Simulation summary

r²SCAN, quasi-harmonic to first order run on chalcopyrite ZnSiP2 (I-42d, no. 122) finished: mean linear thermal expansion coefficient at 300 K from r2SCAN = 5.3 10⁻⁶/K, average linear thermal expansion coefficient from 300 to 1000 K calculated with r2SCAN = 6.4 10⁻⁶/K, thermodynamic Gruneisen parameter γth at T = 300 K from the r2SCAN meta-GGA = 0.81, (∂P/∂T)_V at 300 K (r2SCAN) = 1.47 MPa/K [experiment: linear thermal expansion coefficient = 4.4 10⁻⁶/K (chalcopyrite, polycrystal, 298 K)]
r²SCAN+rVV10, quasi-harmonic to first order run on Zr3Ag4Zn2 (Cccm, no. 66) finished: mean linear thermal expansion coefficient at 300 K from r2SCAN = 12.8 10⁻⁶/K, average linear thermal expansion coefficient from 300 to 1000 K calculated with r2SCAN = 13.3 10⁻⁶/K, thermodynamic Gruneisen parameter γth at T = 300 K from the r2SCAN meta-GGA = 1.95, (∂P/∂T)_V at 300 K (r2SCAN) = 4.42 MPa/K